Calculated properties

gaseous Ti(SiH3)(NMe2)3⁺, doublet, rearranged, cation of: tris(dimethylamido)(silyl)titanium
functional: ωB97X-D3(BJ)
Hirshfeld charge on Ti: 0.50 e
Ti Hirshfeld spin population: 0.94

gaseous Ti(NCO)(NMe2)3, name: tris(dimethylamido)(isocyanato)titanium
functional: ωB97X-D3(BJ)
Hirshfeld charge on Ti: 0.53 e
Hirshfeld charge on the isocyanate ligand: -0.36 e
Hirshfeld charge on each NMe2 ligand: -0.06 e